First-principles data

α-cristobalite SiO₂(101) at a hydroxyl coverage of 4.9 nm⁻² (one OH per silanol Si), reaction O-H* + GeCl4 + MeNH2 → O-GeCl3* + MeNH2·HCl (first ligand exchange), 1.63 nm² cell by HSE06-D3(BJ)//r²SCAN+rVV10 (remark: r2SCAN+rVV10 missed its lab check on barriers) → activation barrier (from the adsorbed state) 0.38 eV, transition-state energy (relative to the separated reactants) -1.04 eV, reverse barrier (from the adsorbed products) 0.91 eV, overall barrier (largest rise from any state to a later one, desorption included) 1.39 eV